At the DFT (PBE) level, a (111) film of Rh (thickness of about 9 Å, with substitution of the outermost Rh by Pt) shows a workfunction of 5.53 eV.

According to DFT (PBEsol), the (001) surface of MnFe2Ni3 (space group P2/m) (6.1 Å film) has a workfunction of 5.00 eV.

At the DFT (PBE) level, a (010) film of ZrSi (about 10 Å thick, with Pt for the outermost Zr) shows a workfunction of 5.01 eV.

According to DFT (PBE), the (001) surface of FeB-type TiSi (space group Pnma) (7.4 Å film) has a workfunction of 4.06 eV.

At the DFT (PBE) level, the (100) face of Al4CuRh (space group I422) (film 6.0 angstroms in thickness) shows a workfunction of 4.29 eV.

At the DFT (PBE) level, the (100) face of ZrCo2Si2 (space group I4/mmm) (film 7.4 angstroms in thickness) shows a workfunction of 4.50 eV.

According to DFT (PBE), the (11-20) surface of PdAg3 (space group P-6m2) (5.6 Å film) has a workfunction of 4.15 eV.

According to DFT (PBE), the (110) face of TiHfC2 (space group P4/mmm) (film 4.5 angstroms in thickness) (remark: doubtful) has a workfunction of 3.43 eV.